MoSe₆Te₂W₃, two-dimensional crystal / DFT (PBE) (remark: doubtful: it includes the strain energy of another functional's geometry) / mixing energy relative to isostructural W₂Se₃Te and Mo₂Se₃Te sheets -2.408 meV per atom